{"formula": "Hf2N2S", "sg": "I4/mmm", "xc": "HSE06", "computed E_g^dir [eV]": 2.539, "direction-averaged hole mass m_h (harmonic mean) [m₀]": 0.711, "Voigt–Reuss–Hill shear modulus [GPa]": 33.88, "aggregate Young's modulus Y (VRH) [GPa]": 93.88, "elastic constant C11 [GPa]": 180.3, "elastic constant C12 [GPa]": 108.8}
{"formula": "Pt4VMnTi2", "sg": "Cmmm", "xc": "HISS", "computed E_g [eV]": 0.00}
{"formula": "HgCd2MgSe4", "sg": "I-42m", "case": "biaxial ε_∥ = +1.2%, (001) plane", "xc": "PET-MAD-S 1.6 (machine-learned potential)", "elastic strain energy [meV per atom]": 1.080, "⟨σ_∥⟩ (tension positive) [GPa]": 0.501}
{"formula": "Al2Mo3W3C4", "sg": "P-3m1", "xc": "r2SCAN", "volume [Å3/atom]": 12.4}
{"formula": "V2NbCN2", "sg": "Amm2", "xc": "PBEsol", "room-temperature resistivity [μΩ-cm]": 32.5}
{"formula": "SnGe3Si2N8", "sg": "R3m", "xc": "r2SCAN", "a-axis lattice constant [Å]": 5.817, "lattice parameter c [Å]": 14.20, "crystal density [g/cc]": 6.045, "mean NN distance [Å]": 1.885}
{"formula": "AlPt2TiLa", "sg": "I-4m2", "xc": "r2SCAN", "bulk resistivity × MFP, c direction [10⁻¹⁶ Ω m²]": 49.49}
{"formula": "OsNbAs", "sg": "F-43m", "xc": "revTPSS", "volume [Å3/atom]": 17.8}
{"formula": "Cu7Ga", "sg": "Fm-3m", "xc": "r2SCAN", "crystal density [g/cc]": 9.051, "mean NN distance [Å]": 2.555, "a-axis lattice constant [Å]": 7.228, "mean bond length between the Ga site and its 12 nearest neighbours [Å]": 2.555}
{"formula": "ordered Al1.5Ga0.5Te3", "sg": "P1", "xc": "SevenNet-0 (machine-learned potential)", "aggregate shear-wave velocity V_S [km/s]": 1.546, "Debye characteristic temperature from elastic data [K]": 160.1}
{"formula": "AgNi2Cr", "sg": "P4/mmm", "xc": "PBEsol", "elastic constant C13 [GPa]": 153.0, "elastic constant C33 [GPa]": 261.1, "elastic constant C44 [GPa]": 97.71, "ν (Hill average)": 0.321, "polycrystalline longitudinal sound velocity [km/s]": 5.674, "aggregate shear-wave velocity V_S [km/s]": 2.915}
{"formula": "Au2Ca2PSb", "sg": "P3m1", "case": "at 4 GPa", "xc": "PBEsol", "density of states within about 0.2 eV of the Fermi energy [states/eV per atom]": 0.063}
{"formula": "NbYMg2O6", "sg": "R3", "xc": "optB86b-vdW", "remark": "doubtful", "direction-averaged hole mass m_h (harmonic mean) [m₀]": 3.978}
{"formula": "AlPt6Ta", "sg": "P4/mmm", "xc": "PET-OMat-S (machine-learned potential)", "B_0 [GPa]": 235}
{"formula": "NbGaBaO5", "sg": "C2/c", "xc": "r2SCAN", "direction-averaged optical dielectric constant": 4.308, "static refractive index n(0) averaged over directions": 2.075}
{"formula": "ordered Ta0.5Nb1.5Se", "sg": "P4mm", "case": "biaxially strained by +3% in the (001) plane, cell otherwise fixed", "xc": "LDA (VWN)", "density of states within about 0.2 eV of the Fermi energy [states/eV per atom]": 0.589}
{"formula": "InNi2Sb", "sg": "P-6m2", "xc": "PET-OMat-S (machine-learned potential)", "B_0 [GPa]": 107}
{"formula": "ZrTi2S3Se3", "sg": "P3m1", "case": "at 2 GPa", "xc": "rVV10", "lowest zone-center optical phonon frequency (negative if imaginary) [cm⁻¹]": 30.50}
{"formula": "Al2GaP2Sb", "sg": "Imm2", "xc": "r2SCAN", "crystal density [g/cc]": 3.687, "mean NN distance [Å]": 2.434, "a-axis lattice constant [Å]": 4.031, "lattice parameter b [Å]": 4.031, "lattice parameter c [Å]": 17.04, "mean bond length between the Sb site and its 4 nearest neighbours [Å]": 2.597}
{"formula": "RaLi2GeSe4", "sg": "I-42m", "case": "biaxial ε_∥ = -0.8%, (001) plane", "xc": "PET-MAD-S 1.6 (machine-learned potential)", "remark": "without LO-TO splitting", "top zone-centre optical mode [cm⁻¹]": 284}
{"formula": "PbFeMn2", "sg": "F-43m", "xc": "HSE06", "remark": "not the ground state", "E_f [eV per atom]": 0.34}
{"formula": "Al4Ni2TaTi", "sg": "Pmm2", "case": "under uniaxial strain of -1% in the [001] direction", "xc": "HSE06", "volume [Å3/atom]": 14.2}
{"formula": "Mg2Ge2PAs3", "sg": "C2", "xc": "vdW-DF-cx", "effective mass of electrons [m₀]": 0.08}
{"formula": "ordered Ga0.5Al0.5N", "sg": "Pmmn", "xc": "OFR2", "volume [Å3/atom]": 8.9}